{"compound": "LiCuAl2O4", "space_group": "R-3m, #166", "system": "(1+1) SL", "method": "DFT (r2SCAN)", "V/N [Å³/atom]": 9.8}
{"compound": "ordered Sn2.5Ge0.5Si2C", "space_group": "Cm, #8", "system": "+2% (001) biaxial strain", "method": "DFT (r2SCAN)", "remark": "without LO-TO splitting", "highest-frequency Γ mode without LO–TO splitting [cm-1]": 759}
{"compound": "W4TeSe7", "space_group": "Cm", "method": "rVV10", "calculated band gap [eV]": 0.88}
{"compound": "ZrMoTiTe6", "space_group": "R3, #146", "method": "BEEF-vdW", "mean density of states in a window of roughly ±0.4 eV centred on EF [states/eV per atom]": 0.549, "spin polarization near the Fermi level [%]": -1.42, "maximum local spin moment [μ_B]": 1.288}
{"compound": "ordered NbZr0.5Ti0.5N2", "space_group": "P3m1, #156", "method": "WC", "calculated band gap [eV]": 0.00}
{"compound": "GeSi5", "space_group": "Imm2, #44", "method": "DFT (r2SCAN)", "remark": "without LO-TO splitting", "highest-frequency Γ mode without LO–TO splitting [cm-1]": 509}
{"compound": "ordered PbSnSeTe0.5S0.5", "space_group": "Cm, #8", "system": "ε_[010] = -0.8%, uniaxial", "method": "PET-OMAD-S (machine-learned potential)", "ΔE vs. the undeformed cell [meV/atom]": 0.217, "longitudinal stress in uniaxial tension (+) or compression (−) [GPa]": -0.323}
{"compound": "MoAgGa2", "space_group": "P4/mmm", "method": "DFT (PBEsol)", "elastic stiffness constant C33 [GPa]": 203.0, "elastic stiffness constant C44 [GPa]": 75.40, "intraband plasma frequency ωp (isotropic average) [eV]": 5.275, "basal-plane Drude plasma energy ħω_p [eV]": 5.130, "unscreened plasma frequency along c [eV]": 5.553, "mean ρ0 × λ over crystal directions [10⁻¹⁶ Ω m²]": 10.64}
{"compound": "Na3AuO", "space_group": "Pm-3m, #221", "method": "DFT-LDA", "ν_VRH": 0.252, "polycrystalline longitudinal sound velocity [km s⁻¹]": 3.734, "transverse sound velocity vt of the polycrystalline aggregate [km s⁻¹]": 2.149, "Debye characteristic temperature from elastic data [K]": 273.1}
{"compound": "Rh5CuAl4", "space_group": "P4/mmm, #123", "method": "DFT (r2SCAN)", "room-temperature resistivity [μΩ-cm]": 8.3}
{"compound": "MnRuP4", "space_group": "P2/m, #10", "method": "DFT (PBEsol)", "mean density of states in a window of roughly ±0.2 eV centred on EF [states/eV per atom]": 0.426, "spin polarization near the Fermi level [%]": -64.54, "maximum local spin moment [μ_B]": 0.917}
{"compound": "SnSTe", "space_group": "R-3m, #166", "system": "in the unit cell of TiSTe", "method": "r2SCAN+D3(BJ)", "softest optical mode frequency at q = 0 (negative if unstable) [cm-1]": 34.15}
{"compound": "Li4BaAs2", "space_group": "R-3m, #166", "method": "DFT (PBEsol)", "remark": "without LO-TO splitting", "highest-frequency Γ mode without LO–TO splitting [cm-1]": 406}
{"compound": "V4GaGe", "space_group": "P4/mmm, #123", "system": "+1% (001) biaxial strain", "method": "AM05", "V/N [Å³/atom]": 13.5}
{"compound": "MgIn2SeS3", "space_group": "P1, #1", "method": "DFT (r2SCAN)", "largest S–ligand distance in the first coordination shell [Å]": 2.487}
{"compound": "ordered Mg0.2Hg0.4Zn0.4Se", "space_group": "I-4m2, #119", "method": "PET-OMAD-S (machine-learned potential)", "polycrystalline shear modulus in the Voigt-Reuss-Hill approximation [GPa]": 17.42, "E_VRH [GPa]": 47.16, "elastic stiffness constant C11 [GPa]": 83.38, "elastic stiffness constant C12 [GPa]": 30.32, "elastic stiffness constant C13 [GPa]": 47.09, "elastic stiffness constant C33 [GPa]": 68.09}